With HSE06, we obtain for Ru at the Ga position in wurtzite GaN (spin-polarized, total moment 0 μB at charge state +1 and 1 μB at charge state 0) a transition level ε(0/+1) measured from the VBM of 2.42 eV and a transition level ε(0/+1) measured down from the CBM of 0.79 eV.